Computed values

Task: estimate the ωB97M-V/SMD//B3LYP-D4 with no outer waters result for [In(C2O4)(OH)(H2O)3] in aqueous solution (octahedral, singlet, ligand bound by 2 carboxyl O; ligand, in any protonation state: oxalate).
Answer: highest occupied molecular orbital (HOMO) energy -9.982 eV, orbital energy of the possibly diffuse LUMO 0.182 eV, implicit-solvent free energy of solvation -316.4 kJ mol⁻¹ and magnitude of the dipole moment 24.57 D